[DFT-r2SCAN] wurtzite indium mononitride (space group P63mc, No. 186), W_In center, charge state +3: off-center displacement of W = 0.00 angstrom